With BEEF-vdW on rev-vdW-DF2 geometries, we obtain for an ordered monolayer of the silanetriol C10H7F17O3Si (O-H* + R-Si(OH)3 → O-Si(OH)2R* + H2O, R = 1H,1H,2H,2H-perfluorodecyl) on hydroxylated alpha-Al2O3(1-102), 4.1 terminal OH nm⁻² and 4.1 bridging OH nm⁻² (grafting density 2.74 molecules/nm², 2 per simulation cell) (remark: this kind of calculation missed its lab check; such changes were mostly too negative; the silanes aren't cross-linked) a ΔΦ (vacuum level shift, no band bending) of 0.92 eV.
Calculations on a Ga atom (bonded to 5 O at 1.87 to 2.08 Å) in amorphous In-Ga-Zn oxide (In:Ga:Zn = 1:2:1) (defect-free, quenched sample 7) with r2SCAN (remark: such values missed their lab check; a learned potential made the glass) yield a gallium-71 quadrupolar coupling C_Q of -19.4 MHz and an asymmetry ηQ of the quadrupole coupling tensor of 0.21.
Calculations on the first transition state in the aqueous cleavage of the Si-O bond of Si(OH)3-OPO(OH)2 (a cluster model of phosphosilicate glass) by HF with H3PO4 (3 further explicit waters, etchant at 1 mol/L, its parts already together, associative path; at this point: Si-F forms and 2 H transfers) with ωB97M-V/SMD//B3LYP-D4 yield a Wiberg bond index (WBI) for the Si-O bond to the departing group of 0.66, a q_IAO(central Si) of 1.93 e, a leaving-oxygen IAO charge of -0.98 e and a WBI(Si–F, forming) of 0.23.
Calculations on Ru diffusion along the Σ5 (310)[001] symmetric tilt grain boundary in fcc Cu with PBEsol (remark: the same calculation in r2SCAN missed its lab check) yield an E(substitutional Ru) − E(most stable Ru state there) of 0.00 eV, a ΔE(Ru_Cu–V_Cu) vs. the lowest-energy Ru configuration there of 0.75 eV and a ΔE of the Ru interstitial or interstitialcy vs. the most stable Ru configuration there of 0.32 eV.
Calculations on the dissociation of adsorbed SiH2I2 into adsorbed SiHI2 and adsorbed H on the Si-terminated (011) surface of IrSi (b < a < c setting) precovered with 19.1 Ir per nm² (A = 1.57 nm²) with r²SCAN+rVV10//rev-vdW-DF2 (remark: the same calculation in rev-vdW-DF2 missed its lab check on clean surfaces' barriers; the saddle has no imaginary mode on a rigid slab; the surface itself rearranges; the clean surface's value is doubtful) yield a ΔΔE_TS (covered − clean, each vs. gas phase) of -0.72 eV.
Calculations on an In atom (bonded to 6 O at 2.10 to 2.25 Å) in amorphous multicomponent oxide with In, Ga and Zn cations in a mole ratio of 4:1:1 (sample 6, generated by quenching, no defect introduced) with HSE06 on r²SCAN geometries (remark: such values missed their lab check, which had only other elements; a learned potential made the glass) yield a quadrupole coupling constant C_Q of ¹¹⁵In of 110 MHz.
Calculations on the gas-phase dissociation RhCp(CO)(thf)⁺ → Rh(CO)(thf) + Cp⁺ (thf: tetrahydrofuran) with ωB97M-V//ωB97X-D3(BJ) (remark: not checked against measurements) yield an energy change on dissociation at 0 K of 5.23 eV.
With HSE06, we obtain for Y at the Al position next to Zr at the Al position (YAl–ZrAl) in wurtzite aluminum nitride (charge 0, spin 1/2, about Cs symmetry, nucleus: Al with 4 N at 1.82 to 1.91 Å, 3.29 Å from the atom with the most spin, mean of 2 alike) an aluminum-27 nuclear quadrupole coupling eQV_zz/h of 3.46 MHz, an asymmetry of the EFG tensor of 0.66, a spin density integrated over the atom's Voronoi cell of 0.008 electrons, a p-orbital spin population in the atom's PAW sphere of 0.002 electrons and a d-orbital spin population in the atom's PAW sphere of 0.001 electrons.
With HSE06-D3(BJ) on r²SCAN+rVV10 geometries, we obtain for PtSSe(Se-Pt-S)/SnS2 on sliding AbC AcB → AbC BaC, PtSSe on top and its atoms listed from the bottom (anion positions in capital letters, lowest plane first, strained to remove the lattice mismatch) (remark: not checked against measurements) a change in the electrostatic potential step (top vacuum minus bottom vacuum) of -126.1 mV and a switchable 2D sheet polarization (half the size of the change in dipole per area normal to the plane) of 0.558 pC/m.
Calculations on the breaking of the Si-O bond of SiF2-O by H3PO4 under aqueous conditions in strained SiO2 modeled as the cyclic cluster SiF2O(SiH2O) (with 3 extra explicit water molecules and 1 M etchant, via an associative route) with LC-ωPBE-D3(BJ)/SMD//B3LYP-D4 (remark: this method missed its lab check) yield a ΔG‡ at 25 °C (maximum rise in G from the reactants or any prior minimum) of 45.8 kJ mol⁻¹ and a lg(k/s⁻¹) per bond from Eyring theory at 25 °C and c(etchant) = 1 mol/L of 4.8.
Calculations on silicon–oxygen bond rupture by HF2⁻ together with NH4⁺ in water for the Si(OSiH3)(CH3)2–OSiH3 cluster representing a low-k organosilicate (microsolvated by 3 additional H2O, c(preassociated etchant) = 1 mol/L, associative path) with ωB97M-V/SMD//B3LYP-D4 (remark: this method missed its lab check) yield a ΔG‡ at 25 °C (maximum rise in G from the reactants or any prior minimum) of 77.6 kJ mol⁻¹ and a lg(k/s⁻¹) per bond from Eyring theory at 25 °C and c(preassociated etchant) = 1 mol/L of -0.8.
Calculations on the product complex of the gas-phase protolysis Ir(EtCp)(CO)2 + HCl → IrCl(CO)2 + EtCpH (singlet; EtCpH: 1-ethylcyclopentadiene) with ωB97X-D3(BJ) yield a ΔS with respect to the free reactants at 298 K and 1 bar of -140.0 J/(mol K) and a Hirshfeld fragment charge (first reactant) of 0.24 e.
Calculations on outward diffusion of F at the Si/Ti-terminated TiSi(210) surface (axes b < c < a, 1.0 F atoms/nm², from its most stable site 2.15 to 4.3 Å deep to that up to 2.15 Å deep) with r²SCAN+rVV10 on rescaled rev-vdW-DF2 geometries (remark: not checked against measurements; the saddle leads to a state with a displaced host atom; not the effective barrier, as the route passes a lower minimum that would trap the atom) yield a transition-state energy relative to the initial state, excluding zero-point energy of 0.70 eV.
Calculations on the reaction MoO2Br2* → MoO2Br* + Br* on Mo(110) precovered with 14.3 Al per nm² (1.12 nm² cell) with harmonic transition-state theory on r²SCAN+rVV10//rev-vdW-DF2 (remark: the same calculation in rev-vdW-DF2 missed its lab check on clean surfaces' barriers; may be too fast, as any rise to the separated fragments isn't counted) yield a log10 of the reactive sticking coefficient at 300 °C of 0.0.
With r²SCAN+rVV10, we obtain for wurtzite ZnO with Na on 25% of the cation sites and Al on 25% of the cation sites (stress-free, one quasi-random Zn24Na12Al12O48 cell, single domain) an electronic (clamped-ion) part of the piezoelectric coefficient e33 of -0.37 C/m², a relaxed-ion minus clamped-ion piezoelectric constant e33 of 1.69 C/m² and a C33 (clamped-ion) of 288 GPa.
Calculations on CH3NCCH2 adsorbed on the Al/Cu-terminated (001) surface of η2-CuAl, indexed with b < c < a with rev-vdW-DF2 yield a change in zero-point vibrational energy (ZPVE) upon adsorption of 0.08 eV, a Bader charge on the adsorbate (net) of -1.58 e, an adsorbate-induced work function change, one adsorbate per 1.23 nm² of -0.18 eV and a largest harmonic frequency of the adsorbed species of 3045 cm-1.
Calculations on an O atom (bonded to 2 In and 2 Zn at 2.00 to 2.23 Å) in amorphous InZnO_x (In/Zn = 1/5) (sample 5, generated by quenching, no defect introduced) with HSE06 on r²SCAN geometries (remark: such values missed their lab check; a learned potential made the glass) yield a ¹⁷O C_Q of -2.81 MHz.
Calculations on a substitutional N impurity next to a lattice vacancy (NGe–VGe) in diamond-cubic germanium (at the measured lattice, charge 0, spin 1/2, about Cs symmetry, nucleus: Ge with 4 Ge at 2.44 to 2.47 Å, 4.17 Å from the atom with the most spin, mean of 2 alike) with r²SCAN on HSE06 geometries (remark: probably depends on the cell's size; sensitive to the k-mesh) yield a spin density integrated over the atom's Voronoi cell of 0.037 electrons.
Calculations on the reaction O-SiH2(NEt2)* + H2O → O-SiH(NEt2)(OH)* + H2 (co-reactant's ligand exchange; following O-H* + SiH2(NEt2)2 → O-SiH2(NEt2)* + HNEt2; the grafted Si is bonded to one O of the surface) on α-cristobalite SiO2(101) surface with 4.9 single silanol groups/nm² (simulation cell of area 1.63 nm²) with transition-state theory on rev-vdW-DF2//r²SCAN+rVV10 (remark: r2SCAN+rVV10 missed its lab check on barriers; a higher saddle may lie on the way) yield a decadic logarithm of the rate of passage over the barrier (s⁻¹ per empty site) starting from gas at 1 Torr and 100 °C of -8.9, a decadic logarithm of the rate of passage over the barrier (s⁻¹ per empty site) starting from gas at 1 Torr and 200 °C of -6.9, a decadic logarithm of the rate of passage over the barrier (s⁻¹ per empty site) starting from gas at 1 Torr and 300 °C of -5.6, a decadic logarithm of the rate of passage over the barrier (s⁻¹ per empty site) starting from gas at 1 Torr and 400 °C of -4.6, a log10 of the rate constant (s⁻¹) for reaction from the adsorbed state at 100 °C of -6.3 and a log10 of the rate constant (s⁻¹) for reaction from the adsorbed state at 200 °C of -2.6.
Calculations on ZrCl4 on a GaN(10-10) slab terminated by one OH per top Ga atom and one H per top N atom (molecularly adsorbed at 1.01 per nm²) with RPBE-D3//r²SCAN+rVV10 (remark: not checked against measurements) yield a ΔE_ads (negative means binding) of -2.02 eV.
Calculations on one Kr atom in amorphous Al2SiO5 (at one cell's lowest site, centred 2.42 Å from the nearest atom of the undisturbed glass, closest contact Kr to O 2.79 Å) with r²SCAN+rVV10 (remark: not checked against measurements; a learned potential made the glass; bonds of the glass change) yield a solution energy (relative to the free gas, negative if bound) of 0.52 eV and a zero-point energy correction to the solution energy of 0.02 eV.
With r²SCAN+rVV10, we obtain for the reaction Al* + 3 F* + DME(g) → Al vacancy + AlF3(DME)(g) (DME = 1,2-dimethoxyethane) at a top Al atom (originally bonded to 5 F) on α-AlF3(01-12), five-coordinated site (cell area 1.92 nm²) (remark: not checked against measurements) a total reaction energy per atom removed of 3.92 eV.
With PBE0-D3(BJ)/SMD//B3LYP-D4 with no outer waters and a literature proton hydration energy, we obtain for the aqueous equilibrium [La(C3H3O4)(H2O)8]²⁺ ⇌ [La(C3H2O4)(H2O)8]⁺ + H⁺ (ligand, in any protonation state: malonate) (remark: the same calculation in ωB97M-V/SMD missed its lab check; the method's mean absolute error on like measurements is 4.1 log units) an acid ionization constant (pK_a) at 25 °C of 4.4.
With HSE06 on r²SCAN geometries, we obtain for an O atom (bonded to 4 Zn; 3.74 Å from the defect) (the lower in coupling of 2 such) at an O vacancy (charge 0; the missing O was bonded to 4 Zn; nearest metals Zn at 1.5 Å, Zn at 1.5 Å, Zn at 1.9 Å, Zn at 2.4 Å and Zn at 3.4 Å) in amorphous GaZnO_x (Ga/Zn = 1/5) (remark: such values missed their lab check; a learned potential made the glass) a ¹⁷O C_Q of -2.56 MHz.
Calculations on SiH2Br2* → SiHBr2* + H* on Si-terminated ZrSi2(021) (c < a < b) with RPBE//rev-vdW-DF2 (remark: the reactant is unbound in this method, so this means little) yield a forward activation barrier from the adsorbed reactant of 0.25 eV.
With rev-vdW-DF2, we obtain for the reaction CH3CH2OH* → CH2CH2OH* + H* on Ru(0001) precovered with 1.3 cod per nm² (1.59 nm² cell, cod: 1,5-cyclooctadiene) (remark: this method missed its lab check on clean surfaces' barriers) a forward activation barrier from the adsorbed reactant of 0.66 eV and a reverse barrier referenced to the products adsorbed separately of 0.82 eV.
Calculations on zinc- and antimony-doped TiO2 anatase (2 Zn and 4 Sb in place of titanium in 12 formula units) (lowest arrangement found, stress-free, space group Cc, the ideal anatase cell's axes a ≤ b) with PBEsol (remark: the same calculation in r2SCAN+rVV10 missed its lab check) yield a frequency of the soft mode polarized along a of 106 cm-1, an ω_soft (E ∥ b) of 92 cm-1, a c-axis soft-mode frequency of 366 cm-1, an a-axis soft-mode contribution normalized to the a-axis ionic dielectric constant of 0.10, a ratio of the soft-mode dielectric strength to the ionic permittivity along b of 0.15 and a Δε_soft/ε_ion along c of 0.19.
With LAK on r²SCAN geometries, we obtain for an O atom (bonded to 3 In and 1 Ga; 2.77 Å from the defect) at an O vacancy holding one H (charge -1; as H on metal; the missing O was bonded to 2 In and 1 Ga; nearest metals In at 1.9 Å, In at 2.0 Å, Ga at 2.8 Å, In at 3.4 Å and In at 3.4 Å) in amorphous In-Ga oxide (In:Ga = 2:1) (remark: such values missed their lab check; a learned potential made the glass; it may ionize in a larger cell; metals trap two of the electrons, and in HSE06 such forms are almost never as stable as charge +1; includes a lasting rearrangement of the glass) a ¹⁷O C_Q of 1.61 MHz.
With transition-state theory on r²SCAN+rVV10, we obtain for the reaction GaCl3(g) → GaCl2* + Cl* (dissociative adsorption; GaCl2 goes to the As atom and Cl to the Ga atom) at two bonded surface atoms (bare Ga and bare As) on clean GaAs(110) (1.35 nm² cell) (remark: this method missed its lab check on barriers) a log10 of the rate constant in s⁻¹ from the adsorbed state at 400 °C of 6.8, a log10 of the rate constant in s⁻¹ from the adsorbed state at 550 °C of 7.9 and a log10 of the rate constant in s⁻¹ from the adsorbed state at 700 °C of 8.7.
Calculations on a single Sb atom adsorbed at a close-packed step of Pt(100) with transition-state theory on r²SCAN+rVV10 (remark: this method missed its lab check on barriers; the program warned about an electronic state; the prefactor is assumed, and may be tenfold off) yield a step-edge exchange rate per path for adatom descent at 25 °C of 1.4e-11 s⁻¹, a step-edge exchange rate per path for adatom descent at 100 °C of 6.5e-07 s⁻¹, a step-edge exchange rate per path for adatom descent at 250 °C of 0.14 s⁻¹ and a step-edge exchange rate per path for adatom descent at 400 °C of 130 s⁻¹.
Calculations on one bromine atom captured by a single vacancy in tungsten in Pm-3n (minimum-energy W site, vacancies in thermal equilibrium, under Br2 at 1 bar, with no compound allowed to form) with PBEsol on rescaled r²SCAN geometries (remark: not checked against measurements) yield a log₁₀ solubility of Br (Br/host atomic ratio) at 100 °C of -63.6, a log₁₀ solubility of Br (Br/host atomic ratio) at 400 °C of -37.1 and a log₁₀ solubility of Br (Br/host atomic ratio) at 800 °C of -24.8.
Calculations on Na at the Pt position (NaPt) in platinum dialuminide in Fm-3m (element-rich limits at μi = μi(pure element) or where a vacancy formation energy reaches zero, other compounds neglected) with optB86b-vdW on r²SCAN geometries (remark: not checked against measurements) yield a Na impurity formation energy in the Pt-rich limit, referenced to bulk Na of 4.52 eV and a Na impurity formation energy in the Al-rich limit, referenced to bulk Na of 1.86 eV.